Simulation summary

formula & space group & case & theory & result \\
\hline
tetragonal YbRu2P2 & I4/mmm & neutral phosphorus monovacancy, 25-atom cell & optB88-vdW & electronic density of states near the Fermi level (within about 0.4 eV) 0.504 states/eV per atom \\
trigonal BaAlP2O8 & P-3m1 & tellurium on the phosphorus site, 16.7% Te & r²SCAN & electronic density of states near the Fermi level (within about 0.4 eV) 0.492 states/eV per atom \\
rhombohedral Ag2Al3 & R-3m & neutral aluminum monovacancy (next to 3 Ag and 9 Al), 35-atom cell & r²SCAN & electronic density of states near the Fermi level (within about 0.4 eV) 0.323 states/eV per atom \\
rhombohedral ZrTaC2 & R-3m & neutral tantalum monovacancy, 32-atom cell & HSE03 & electronic density of states near the Fermi level (within about 0.4 eV) 0.177 states/eV per atom \\
hexagonal CrNi7 & P-6m2 & copper on the nickel site (site 1 of 3), 1 in 21 & r²SCAN & electronic density of states near the Fermi level (within about 0.4 eV) 1.265 states/eV per atom; spin polarisation in the vicinity of the Fermi level -27.31 %; largest atomic spin magnetic moment 2.617 μ_B \\
hexagonal Zr3Ir2PdAl3 & P-62m & - & vdW-DF & electronic density of states near the Fermi level (within about 0.4 eV) 0.443 states/eV per atom \\
tetragonal SrAg6As2 & P4/mmm & zinc on the silver site (site 1 of 3), 1 in 24 & WC & electronic density of states near the Fermi level (within about 0.4 eV) 0.321 states/eV per atom \\
monoclinic ordered Sn0.1875Ge0.8125 & Cm & - & BEEF-vdW & electronic density of states near the Fermi level (within about 0.4 eV) 0.110 states/eV per atom \\